Calculated properties

Crystal; Space group; Functional; Lowest zone-centre optic mode frequency (negative when imaginary) [cm^-1]
Ag6AlAs; Pmm2; MACE-MPA-0 (machine-learned potential); 53.69